First-principles data

Q: What does MACE-MPA-0 (machine-learned potential) give for a neutral H interstitial in Nb3C2 in R-3c (40-atom cell, C-rich)?
A: The formation energy is -0.37 eV.

Task: estimate the r2SCAN+SOC result for the Ca_Zn[0] defect in Ca2Rh3Zn in R-3m (24-site supercell, all Δμ = 0 relative to the elemental phases).
Answer: formation energy 1.78 eV

Task: estimate the r2SCAN meta-GGA result for the Va_In[0] defect in Ti2InN in R3m (28-site supercell, all Δμ = 0 relative to the elemental phases).
Answer: formation energy 1.83 eV

Task: estimate the TM result for a neutral Al interstitial in Sr2Pd3AlSi4 in P-4m2 (30-atom cell, from the pure elements) (remark: doubtful: it includes the strain energy of another functional's geometry).
Answer: formation energy 1.53 eV